| Compound | Symmetry | Method | Remark | Cell volume per atom [Å3/atom] |
|---|---|---|---|---|
| orthorhombic GaIn4Te5 | Immm, No. 71 | DFT (PBEsol) | - | 28.3 |
| Cs2PdH4 | I4/mmm | hybrid DFT (HSE06) | - | 25.3 |
| cubic Ga3InP4 | Pm-3m, No. 221 | GFN1-xTB (tight binding) | - | 18.7 |
| orthorhombic CuHfLiS4Zn | P222, No. 16 | vdW-DF3-opt2 | - | 20.3 |
| monoclinic Hg4MgSSe3Te | Pm, No. 6 | DFT (r2SCAN) | - | 29.5 |
| monoclinic BaBi2PdRh | P2_1/m, No. 11 | DFT (PBEsol) | - | 24.9 |
| KMo3Te3 | P63/m | DFT (PBEsol) | doubtful: two programs disagree under PBEsol | 26.1 |
| monoclinic Nb8V | C2/m, No. 12 | DFT (r2SCAN) | - | 17.5 |
| Cu2TeSe3 | Cc | DFT (r2SCAN) | - | 23.3 |
| monoclinic Bi2Sb4SeTe8 | Cm, No. 8 | PET-OMat-S+D3(BJ) (machine-learned potential) | - | 32.0 |
| ZrNbSe3Te | Pm | r2SCAN+rVV10 | - | 24.8 |
| tetragonal Ni2PtRu | P4/mmm, No. 123 | DFT (r2SCAN) | - | 12.5 |
| trigonal InSiTe3 | P-31m, No. 162 | rev-vdW-DF2 | - | 31.2 |
| LaY2Fe4Ni5 | C2 | DFT (r2SCAN) | - | 15.4 |
| monoclinic Al2Co3NiPtTi3 | Cm, No. 8 | DFT (PBEsol) | - | 12.9 |
| orthorhombic Al2BaSe4 | Cccm, No. 66 | r2SCAN+D3(BJ) | - | 28.5 |